## ScAlIn2N4 [P2/m, No. 10], 1/1 superlattice
GGA-PBE results
ΔH_f: -0.48 eV per atom

## CaCl2 (calcium chloride), two-dimensional crystal, 180°-twisted bilayer, Cl-on-Cl stacking
HSE06@PBE results
computed E_g^dir: 7.352 eV

## SiC3 [P-4m2, No. 115]
GFN1-xTB (tight binding) results
V/N: 8.2 A^3/atom

## CoNiCu2Al4 [P4/mmm, No. 123], 1/1 superlattice
r²SCAN results
computed bandgap: 0.00 eV

## Pt2STe, sheet, two layers, parallel, S over Te
PBE+D3(BJ) results
remark: doubtful
workfunction: 4.59 eV

## WTe2 (tungsten telluride), two-dimensional crystal, 2L, parallel orientation, Te eclipsing Te
rev-vdW-DF2 results
lattice parameter a: 3.535 Å
average distance from each atom to its closest neighbor: 2.733 Å
thickness excluding van der Waals radii: 11.50 Å
centre-to-centre interlayer spacing: 7.863 Å

## InAl3As2P2 [Amm2, No. 38], 3/3 superlattice
r²SCAN results
V/N: 22.9 A^3/atom

## CoNiPd [P3m1, No. 156]
GGA-PBE results
net magnetization: 0.93 μB per atom

## In2Al2AsP2Sb [Pm, No. 6]
LDA results
electron effective mass: 0.08 m_0

## HfTiO4 (hafnium titanate) [I-4m2, No. 119], 1/1 superlattice
LDA+U results
V/N: 12.4 A^3/atom

## GaSe (gallium(II) selenide), two-dimensional crystal, 2L, parallel orientation, Se eclipsing Se
r2SCAN+D3(BJ) results
lattice parameter a: 3.749 Å
average distance from each atom to its closest neighbor: 2.444 Å
thickness excluding van der Waals radii: 13.43 Å
centre-to-centre interlayer spacing: 8.676 Å

## ZrWN2 [P-3m1, No. 164], 1/1 superlattice
rev-vdW-DF2 results
computed bandgap: 0.00 eV